Simulation summary

rev-vdW-DF2 predicts that Al(CH3CH(CH3)O) adsorbed on Al-terminated Al3Ti(110) has a shortest bond from adsorbate Al to surface Ti of 2.54 Å, a shortest bond from adsorbate Al to surface Al of 2.89 Å, a C-C bond length within the adsorbate of 1.52 Å, a Al-O bond length within the adsorbate of 1.70 Å and a C-O bond length within the adsorbate of 1.42 Å.